DFT results

According to rSCAN, SnPbSi$_{6}$ in P$\bar{4}$2m has a calculated band gap of 0.00 eV.